Calculated properties

Au(C2H3N3)(H2O)⁺ (aq) (linear, singlet, ligand bound by 1 ring N, protonated at ring N; ligand, in any protonation state: 1,2,4-triazole) was studied in B3LYP-D4/C-PCM with 12 explicit outer waters, where its mean bond length from Au to the ligand's ring N equals 2.015 Å, its mean bond length from Au to water equals 2.056 Å, its number of hydrogen bonds donated to the outer waters equals 3 and its number of hydrogen bonds accepted from the outer waters equals 1. Within B2GP-PLYP-D3(BJ)//ωB97X-D3(BJ), gaseous RuCl2(OH)⁻ (quintet, anion of: dichloro(hydroxo)ruthenium) (remark: the singlet is spin-contaminated, so the true gap may differ much) is found to have an electronic energy of the singlet relative to the quintet of 0.67 eV. Within r²SCAN ΔSCF on r²SCAN+rVV10 geometries, a surface N atom (bonded to 5 Ta, and to Al of the adsorbate; 0.5 Å below the adsorbate-free surface's top heavy atom) beside intact adsorbed AlMe3 on adsorbate-free cubic-phase TaN(100) with structural distortion (areal coverage of 0.65 per square nanometer) (remark: its lab check passed, but had no case like this; the thin slab distorts; the surface is metastable, as it has a lower form; the slab is probably too thin, so it may be 0.4 eV off) is found to have a core-level N 1s binding energy (from the Fermi level, calibrated to one measured line) of 397.72 eV, a core-level N 1s binding-energy shift (relative to the substrate's own line) of -0.70 eV, an initial-state part of the N 1s shift (relative to the substrate's own line) of -0.82 eV and a final-state (screening) part of the N 1s shift (relative to the substrate's own line) of 0.12 eV. Within ωB97M-V//r²SCAN+rVV10, the reaction O-H* + HfCl4 → O-HfCl3* + HCl at a full inhibitor layer of bis(dimethylamino)dimethylsilane (bound by SiMe2(NMe2)2 + H* → SiC4H12N* + C2H7N; 1.7 per nm²), less one molecule per cell, on a-HfO2 slab with 6.7 surface OH per nm² (1.19 nm² supercell) (remark: not checked against measurements; one patch of a glass that a learned potential made) is found to have a reaction energy (from the separated reactants to the separated products) of -1.30 eV. An O atom (bonded to C and Si of the surface) of reacted atomic O (turned into CH3O (with CH3 from the slab, on Si)) on α-cristobalite SiO2(101) with a surface Si–CH3 density of 4.9 nm⁻² (areal coverage of 0.61 per square nanometer) was studied in r²SCAN on r²SCAN+rVV10 geometries (remark: other products may be lower), where its Bader charge of O (ground state) equals -1.40 e, its Bader charge of O (with the core hole, counting its charge) equals -0.78 e and its adsorbate's gain of Bader electrons with the core hole (which overstates the charge transfer) equals 0.39. the NiSi(201) surface [Pnma] (outer planes as cut: Si/Ni/Si/Ni at depths of 0.0/0.4/0.5/0.6 Å, axes: 5.2 × 3.4 × 5.6 Å) was studied in RPBE//rev-vdW-DF2 (remark: not checked against measurements), where its surface energy equals 1.9 J/m². Within r2SCAN, a Ga atom (bonded to 6 O; 2.55 Å from the defect) at interstitial H (charge -1; as a hydroxyl; nearest metals Ga at 2.3 Å, Ga at 2.5 Å, Ga at 2.6 Å, Ga at 2.9 Å and Ga at 3.2 Å) in amorphous Ga2O3 (remark: not checked against measurements; a learned potential made the glass; metals trap two of the electrons, and in HSE06 such forms are almost never as stable as charge +1; includes a lasting rearrangement of the glass; without the cell's charged background, about 0.2 eV higher per unit of positive charge; with the core hole its sign may differ) is found to have an initial-state Ga 1s binding-energy shift (relative to its element's mean in the defect-free film) of -0.38 eV and an initial-state Ga 1s binding-energy shift (relative to the same atom without the defect) of 0.12 eV. Within scalar-relativistic MP2, the hydrogen–aluminum neutral-atom pair in isolation (energy: CM frame, scattering: classical, potential: repulsive part, state: lowest found) (remark: not checked against measurements) is found to have a momentum-transfer cross section (at 100 eV) of 0.643 Å², a momentum-transfer cross section (at 300 eV) of 0.226 Å² and a momentum-transfer cross section (at 1000 eV) of 0.0631 Å². Within a collision-limit estimate on ωB97M(2)//PBE0-D3(BJ), the gas-phase reaction GaMe2(GeH3) → GaMe2 + GeH3 (remark: not checked against measurements) is found to have a log10 of an upper bound on the high-pressure rate constant in s⁻¹ (200 °C) of -14.5, a log10 of an upper bound on the high-pressure rate constant in s⁻¹ (300 °C) of -9.1 and a log10 of an upper bound on the high-pressure rate constant in s⁻¹ (400 °C) of -5.2. C replacing B in zinc-blende BAs (defect charge +1, concentration 1e20 cm⁻³, carrier-phonon scattering not included) was studied in PBEsol (partly with r²SCAN force constants) + T-matrix and Boltzmann transport (remark: the same calculation in r2SCAN missed its lab check on dopants that give free carriers), where its mean phonon-defect scattering rate from the force-constant change alone (1.5 THz) equals 0.0051 ns⁻¹, its mean phonon-defect scattering rate from the force-constant change alone (2 THz) equals 0.020 ns⁻¹, its mean phonon-defect scattering rate from the force-constant change alone (3 THz) equals 0.16 ns⁻¹, its mean phonon-defect scattering rate from the force-constant change alone (4 THz) equals 1.3 ns⁻¹, its mean phonon-defect scattering rate from the force-constant change alone (6 THz) equals 5.2 ns⁻¹ and its mean phonon-defect scattering rate from the force-constant change alone (8 THz) equals 6.6 ns⁻¹. Within rev-vdW-DF2, the surface reaction SiH2SiH2(ads) → 2 SiH2(ads) on the Si-terminated (210) face of TiSi (lattice parameters b < c < a) (remark: the saddle has no imaginary mode on a rigid slab) is found to have a Si-Si distance in the transition state (breaking bond) of 3.53 Å, a net Bader charge on the adsorbate in the transition state of -0.77 e and a zero-point correction to the forward barrier of -0.04 eV. An O atom (neighbours Ga at 1.89 Å (which has 4 O), Zn at 2.05 Å (4 O), In at 2.15 Å (5 O), In at 2.33 Å (4 O); 3.13 Å from the defect) at an O vacancy (charge +1; the missing O was bonded to 2 In and 2 Zn; nearest metals In at 1.8 Å, In at 2.1 Å, Zn at 2.2 Å, Zn at 2.3 Å and Ga at 3.4 Å) in low-density a-InGaZnO4 (ρ = 5.24 g/cm³) was studied in r2SCAN (remark: a learned potential made the glass; this form is never the stable one in HSE06), where its net s spin on the atom (in its PAW sphere) equals 0.004 electrons and its net p spin on the atom (in its PAW sphere) equals 0.047 electrons. Within r2SCAN, Ti on a lattice site in Nb (remark: the same calculation in PBEsol missed its lab check) is found to have an isotropic principal value of the elastic dipole (positive if it expands the crystal) of -1.1 eV. Within r²SCAN+rVV10, a short-circuited SrRuO3/BaTiO3/SrRuO3 (001) capacitor with a tetragonal P4mm film and RuO2-terminated electrodes (13 cation planes thick, ending in BaO, cubic perovskite SrRuO3 strained to fit the film, abrupt single-domain model, at the interface that the polarization points away from) (remark: not checked against measurements) is found to have an areal density of contacts from the film's Ba to the electrode's Ru of 25.4 per nm², a shortest length of contacts from the film's Ba to the electrode's Ru of 3.44 Å, a mean length of contacts from the film's Ba to the electrode's Ru of 3.44 Å, an areal density of contacts from the film's Ba to the electrode's Sr of 6.4 per nm², a shortest length of contacts from the film's Ba to the electrode's Sr of 3.96 Å and a mean length of contacts from the film's Ba to the electrode's Sr of 3.96 Å. the gas-phase dissociative electron attachment e⁻ + 1,3-C4F6 → CF2CFCFCF⁻ + F (parent molecule: hexafluoro-1,3-butadiene) was studied in ωB97M-V//ωB97X-D3(BJ) (remark: not checked against measurements), where its thermochemical threshold energy at 0 K equals 2.81 eV. the gas-phase reaction AsMe2(NMe2) → AsMe2 + NMe2 was studied in r²SCAN-D4//PBE0-D3(BJ) (remark: not checked against measurements), where its bond dissociation enthalpy at 298 K equals 213.2 kJ/mol. Within rev-vdW-DF2, the reaction Ru(EtCp)(dmpd)(g) + 2 (CH3)3CNH2(g) → Ru(s) + 10 C2H4(g) + 2 HCN(g) (dmpd: 2,4-dimethylpentadienyl) (remark: this method missed its lab check, putting depositions too far uphill) is found to have an electronic reaction energy of 10.64 eV, a reaction free energy with each gas at 1 bar (200 °C) of 2.56 eV, a reaction free energy with each gas at 1 bar (300 °C) of 1.07 eV and a reaction free energy with each gas at 1 bar (400 °C) of -0.41 eV. gaseous Ni(CO)3(OH2)⁻ (doublet, in loosely held pieces, anion of: aquatricarbonylnickel) was studied in ωB97X-D3(BJ), where its zero-point energy equals 1.263 eV. The reaction Hf* + 4 F* + 4 CH4(g) → Hf vacancy + Hf(CH3)4(g) + 4 HF(g) at a top Hf atom (originally bonded to 6 F) on amorphous HfOF2 (1.39 nm² surface cell) was studied in RPBE//r²SCAN+rVV10 (remark: r2SCAN+rVV10 missed its lab check on which materials etch; one site of one small amorphous model), where its overall reaction energy per atom removed equals 10.32 eV. The vacancy adjacent to an O interstitial in Si (charge -1, spin 1/2, about C2v symmetry, nucleus: Si with 4 Si at 2.36 to 2.38 Å, 2.38 Å from the atom with the most spin, mean of 2 alike) was studied in HSE06 (remark: rough, as it's sensitive to the k-mesh; the isotropic part lacks core polarization), where its isotropic ²⁹Si hyperfine coupling a equals -27.2 MHz and its axial ²⁹Si hyperfine coupling b (A∥ = a + 2b) equals -4.30 MHz. Within rev-vdW-DF2, the reaction Co(acac)3* → Co(CH3C(O)CHC(CH2)O)(acac)2* + H* on Al/Co-terminated CoAl(110) (acac: acetylacetonate) is found to have a C-H distance in the transition state (breaking bond) of 1.35 Å, a magnitude of the transition state's imaginary frequency (rigid slab) of 471 cm-1, a net Bader charge on the adsorbate in the transition state of -2.05 e and a zero-point correction to the forward barrier of -0.12 eV. A Ti atom (bonded to 4 N at 2.08 to 2.12 Å; 2.1 Å from the defect's centre; 2.1 Å into the electrode from the electrode's outer plane) at an N vacancy (4.2 Å into the electrode from the electrode's outer plane) in a stack of amorphous SiO2 between TiN(001) electrodes with 1.7 more O per nm² was studied in PBEsol ΔSCF on r²SCAN geometries (remark: atoms' shifts narrowly missed their lab check; one small model of the interface), where its core-level Ti 2p binding-energy shift (relative to the same atom without the defect) equals -0.43 eV, its initial-state part of the Ti 2p shift (relative to the same atom without the defect) equals -0.40 eV and its final-state (screening) part of the Ti 2p shift (relative to the same atom without the defect) equals -0.03 eV. interstitial B at the Σ11 (113)[1-10] symmetric tilt grain boundary in L12 Al3Sc (areal solute density 1.81 atoms/nm²) was studied in LAK + Landauer transport (remark: the same calculation in r2SCAN missed its lab check on pure metals' clean boundaries; may not be converged), where its specific resistance added to the clean boundary's equals -0.26 fΩ m², its specific resistance equals 1.51 fΩ m², its mean electron reflection probability equals 46.3 % and its Landauer conductance per area equals 0.3065 ×10¹⁵ S/m². Within optB88-vdW//rev-vdW-DF2, SiF4 adsorbed on W(110) (remark: the same calculation in rev-vdW-DF2 missed its lab check) is found to have an adsorption energy (negative if bound) of -0.30 eV and a formation energy (against HF(g), SiH4(g) and H2(g)) of -5.65 eV.